First-principles data

Crystal & Symmetry & Case & Method & Remark & Result & expt. \\
\hline
V5CN4 & R-3m & - & r²SCAN & - & density 6.146 g/cm³; mean distance to the nearest neighbour 2.043 Å; lattice constant a 2.908 Å; lattice constant c 35.72 Å; mean distance from the V site to its 6 nearest neighbours 2.059 Å & - \\
Sc2AsSb & R-3m & (10-10)-plane biaxial strain: +1.5% & PET-OMAD-S (machine-learned potential) & - & energy relative to the unstrained cell 3.621 meV/atom; mean in-plane stress, positive in tension 1.770 GPa & - \\
Ga4TeS3 & C2/m & ordered P1 structure with 50% unlike-atom pairs & r2SCAN+D3(BJ) & doubtful: it includes the strain energy of another functional's geometry & energy of formation -0.70 eV/atom & - \\
Sr2AsI & R-3m & - & HISS & - & bulk modulus 29 GPa & - \\
PbH4 & C2/c & at 1 gigapascals & optB88-vdW & - & computed smallest direct gap 3.056 eV & - \\
MnTe2 & R-3m & -2.4% biaxial strain in the (0001) plane & HSE & - & net moment 1.07 μB/atom & - \\
Rb2GeCl4 & C2/m & - & BEEF-vdW & - & energy of formation -1.62 eV/atom & - \\
MnNi6Zn & P-6m2 & - & PBEsol+DMFT & - & largest lasting moment of a d shell in the paramagnet 3.465 μB; largest instantaneous moment of a d shell 3.641 μB & - \\
NbTa8 & I4/mmm & - & GGA-PBEsol & - & volume 17.7 Å³/atom & - \\
NbHf2SiC4 & P3m1 & - & MACE-MPA-0 (machine-learned potential) & - & volume 14.4 Å³/atom & - \\
PbBiSe2F & P4/nmm & - & HSE & - & computed smallest direct gap 1.183 eV; median energy of the optical transitions 2.738 eV & - \\
In2Te3 & Imm2 & - & r2SCAN+rVV10 & - & energy of formation -0.41 eV/atom & In2Te3 (F-43m): formation enthalpy = -47.4 kcal/mol (298 K, combustion calorimetry) \\
Cu2AuSn & P4/mmm & - & GGA-PBEsol & - & energy of formation -0.02 eV/atom & - \\
NiN4H6O4 & C2/m & - & HSE & - & computed smallest direct gap 3.718 eV; median energy of the optical transitions 9.076 eV & - \\
Zn3In2Se6 & R3 & +2.25% uniaxial deformation along [11-20], cell otherwise fixed & HSE12 & - & computed band gap 2.17 eV & - \\
RuPd3Ge4 & Pm & - & r²SCAN & - & energy of formation -0.40 eV/atom & - \\